At the HSE06 on r2SCAN geometries level, an O atom (bonded to 1 In and 2 Zn; 3.56 Å from the defect) at an O vacancy (charge 0; the missing O was bonded to 1 Ga and 3 Zn; nearest metals Ga at 1.6 Å, Zn at 1.7 Å, Zn at 2.5 Å, Zn at 2.6 Å and Zn at 3.7 Å) in amorphous InGaZnO4 of low density (5.24 g/cm³) (remark: such values missed their lab check; a learned potential made the glass) shows a nuclear quadrupole coupling constant C_Q of ¹⁷O of 5.11 MHz.
At the HSE06 on r2SCAN geometries level, an O atom (bonded to 4 In; 2.72 Å from the defect) at an O vacancy holding one H (charge +1; as H on metal; the missing O was bonded to 3 In; nearest metals In at 2.1 Å, In at 2.3 Å, In at 2.4 Å, In at 2.9 Å and Zn at 3.2 Å) in amorphous multicomponent oxide with In, Ga and Zn cations in a mole ratio of 10:1:1 (remark: such values missed their lab check; a learned potential made the glass) shows a nuclear quadrupole coupling constant C_Q of ¹⁷O of 4.67 MHz.
According to LAK on r2SCAN geometries, an O atom (bonded to 2 In and 2 Zn; 2.77 Å from the defect) at an O vacancy (charge +2; the missing O was bonded to 3 In and 1 Zn; nearest metals In at 2.4 Å, Zn at 2.5 Å, In at 2.6 Å, In at 2.6 Å and In at 3.4 Å) in amorphous multicomponent oxide with In, Ga and Zn cations in a mole ratio of 2:1:1 (remark: such values missed their lab check; a learned potential made the glass) has a nuclear quadrupole coupling constant C_Q of ¹⁷O of -1.55 MHz.
At the LAK on r2SCAN geometries level, an O atom (bonded to 4 In; 2.72 Å from the defect) at an O vacancy holding one H (charge -1; as H on metal; the missing O was bonded to 3 In and 1 Zn; nearest metals Zn at 1.6 Å, In at 2.1 Å, In at 2.2 Å, In at 3.6 Å and In at 3.7 Å) in amorphous multicomponent oxide with In, Ga and Zn cations in a mole ratio of 4:1:1 (remark: such values missed their lab check; a learned potential made the glass; it may ionize in a larger cell; metals trap two of the electrons, and in HSE06 such forms are almost never as stable as charge +1; includes a lasting rearrangement of the glass) shows a nuclear quadrupole coupling constant C_Q of ¹⁷O of 1.68 MHz.
At the r²SCAN level, an O atom (bonded to 2 Ga at 1.80 to 1.81 Å) in amorphous Ga-Zn oxide (Ga:Zn = 1:1) (defect-free, quenched sample 1) (remark: such values missed their lab check; a learned potential made the glass; the sign means little, as η is near 1) shows a nuclear quadrupole coupling constant C_Q of ¹⁷O of 4.20 MHz and a ηQ of 0.90.
According to LAK on r2SCAN geometries, an O atom (bonded to 2 Ga and 1 Zn; 3.08 Å from the defect) at interstitial H (charge +1; as a hydroxyl; nearest metals Zn at 2.2 Å, Zn at 2.5 Å, In at 2.6 Å, In at 2.8 Å and In at 2.8 Å) in amorphous multicomponent oxide with In, Ga and Zn cations in a mole ratio of 1:1:2 (remark: such values missed their lab check; a learned potential made the glass) has a nuclear quadrupole coupling constant C_Q of ¹⁷O of 5.10 MHz.
According to LAK on r2SCAN geometries, an O atom (of a hydroxyl; neighbours Ga at 1.99 Å (which has 5 O), Ga at 2.00 Å (4 O), In at 2.44 Å (6 O); H at 0.970 Å; 0.97 Å from the defect) at interstitial H (charge +1; as a hydroxyl; nearest metals Ga at 2.5 Å, Ga at 2.6 Å, In at 2.9 Å, In at 3.3 Å and Zn at 3.5 Å) in amorphous multicomponent oxide with In, Ga and Zn cations in a mole ratio of 1:3:2 (remark: such values missed their lab check; a learned potential made the glass) has a nuclear quadrupole coupling constant C_Q of ¹⁷O of -6.75 MHz and a ηQ of 0.28.
At the r²SCAN level, an O atom (bonded to 3 Ga; 2.42 Å from the defect) (the lower in coupling of 2 such) at an O vacancy holding one H (charge -1; as H on metal; the missing O was bonded to 3 Ga; nearest metals Ga at 1.3 Å, Ga at 1.8 Å, Ga at 2.5 Å, Ga at 3.0 Å and Ga at 3.1 Å) in Ga2O3 in the amorphous state (remark: such values missed their lab check; a learned potential made the glass; metals trap two of the electrons, and in HSE06 such forms are almost never as stable as charge +1) shows a nuclear quadrupole coupling constant C_Q of ¹⁷O of 3.82 MHz and a ηQ of 0.61.
According to LAK on r2SCAN geometries, an O atom (neighbours Ga at 1.87 Å (which has 5 O), Zn at 1.97 Å (4 O), In at 2.23 Å (5 O), In at 2.31 Å (6 O); 2.96 Å from the defect) at an O vacancy (charge 0; the missing O was bonded to 2 In and 2 Zn; nearest metals Zn at 1.6 Å, Zn at 1.7 Å, In at 1.9 Å, In at 2.6 Å and Ga at 3.4 Å) in amorphous multicomponent oxide with In, Ga and Zn cations in a mole ratio of 2:1:2 (remark: such values missed their lab check; a learned potential made the glass) has a nuclear quadrupole coupling constant C_Q of ¹⁷O of -1.66 MHz and a ηQ of 0.71.
At the HSE06 on r2SCAN geometries level, an O atom (bonded to 3 In; to 4 In without the defect; 1.83 Å from the defect) at an O vacancy (charge +2; the missing O was bonded to 4 In; nearest metals In at 2.1 Å, In at 2.2 Å, In at 2.3 Å, In at 2.3 Å and In at 3.4 Å) in amorphous In-Zn-O with In:Zn = 5:1 (remark: such values missed their lab check; a learned potential made the glass; includes a lasting rearrangement of the glass) shows a nuclear quadrupole coupling constant C_Q of ¹⁷O of 4.97 MHz.
At the LAK on r2SCAN geometries level, an O atom (bonded to 1 In and 2 Ga; 3.84 Å from the defect) at interstitial H (charge -1; as a hydroxyl; nearest metals Zn at 2.4 Å, In at 2.5 Å, In at 2.5 Å, In at 2.6 Å and In at 2.9 Å) in amorphous multicomponent oxide with In, Ga and Zn cations in a mole ratio of 2:3:1 (remark: such values missed their lab check; a learned potential made the glass; metals trap two of the electrons, and in HSE06 such forms are almost never as stable as charge +1; includes a lasting rearrangement of the glass; the sign means little, as η is near 1) shows a nuclear quadrupole coupling constant C_Q of ¹⁷O of 5.17 MHz.
According to LAK on r2SCAN geometries, an O atom (bonded to 2 In and 1 Ga; 3.98 Å from the defect) at an O vacancy holding one H (charge +1; as H on metal; the missing O was bonded to 1 In and 2 Ga; nearest metals Ga at 1.9 Å, In at 2.0 Å, Ga at 2.9 Å, In at 3.1 Å and Zn at 3.3 Å) in amorphous multicomponent oxide with In, Ga and Zn cations in a mole ratio of 1:2:1 (remark: such values missed their lab check; a learned potential made the glass; includes a lasting rearrangement of the glass; the sign means little, as η is near 1) has a nuclear quadrupole coupling constant C_Q of ¹⁷O of 4.77 MHz.
According to HSE06 on r2SCAN geometries, an O atom (bonded to 3 Ga; 3.65 Å from the defect) at an O vacancy holding two H (charge 0; as two H on metals; the missing O was bonded to 2 In and 2 Ga; nearest metals Ga at 2.1 Å, In at 2.1 Å, Ga at 2.2 Å, In at 2.5 Å and Ga at 3.3 Å) in amorphous In-Ga oxide (In:Ga = 3:1) (remark: such values missed their lab check; a learned potential made the glass) has a nuclear quadrupole coupling constant C_Q of ¹⁷O of 3.44 MHz.
At the r2SCAN with semicore states level, an O atom (bonded to 3 In and 1 Ga at 1.91 to 2.34 Å) in amorphous multicomponent oxide with In, Ga and Zn cations in a mole ratio of 2:1:3 (defect-free, quenched sample 1) (remark: such values missed their lab check; a learned potential made the glass) shows a nuclear quadrupole coupling constant C_Q of ¹⁷O of 2.57 MHz.
At the r²SCAN level, an O atom (bonded to 3 In and 1 Zn; 3.14 Å from the defect) at interstitial H (charge -1; as a hydroxyl; nearest metals In at 2.6 Å, Zn at 2.7 Å, In at 2.7 Å, In at 2.7 Å and Zn at 2.8 Å) in amorphous In-Zn-O with In:Zn = 2:1 (remark: such values missed their lab check; a learned potential made the glass; it may ionize in a larger cell; metals trap two of the electrons, and in HSE06 such forms are almost never as stable as charge +1) shows a nuclear quadrupole coupling constant C_Q of ¹⁷O of -1.75 MHz and a ηQ of 0.80.
At the r²SCAN level, an O atom (bonded to 2 In and 1 Ga at 1.98 to 2.14 Å) in amorphous In-Ga-O with In:Ga = 2:1 (defect-free, quenched sample 2) (remark: such values missed their lab check; a learned potential made the glass) shows a nuclear quadrupole coupling constant C_Q of ¹⁷O of 4.23 MHz and a ηQ of 0.41.